crystal, case, theory, remark, result
6-layer WSe2 slab in AbA CaC AbA BcB AbA BcB registry, "stacking sequence read from the bottom up, capital letters denote anions", r2SCAN+rVV10, not checked against measurements, average electrostatic potential at the atoms of layer 5 relative to those of layer 4 (layers numbered from the bottom) 46.5 mV; areal density of electrons transferred upward from layer 4 to layer 5 -1.50 ×10¹² cm⁻²; average electrostatic potential at the atoms of layer 6 relative to those of layer 5 (layers numbered from the bottom) -53.7 mV; areal density of electrons transferred upward from layer 5 to layer 6 1.51 ×10¹² cm⁻²
5-layer stack of InSe in AbbA BccB CaaC BccB AbbA stacking, "stacking sequence read from the bottom up, capital letters denote anions", r2SCAN+rVV10, not checked against measurements, average electrostatic potential at the atoms of layer 5 relative to those of layer 4 (layers numbered from the bottom) -13.0 mV; areal density of electrons transferred upward from layer 4 to layer 5 -0.19 ×10¹² cm⁻²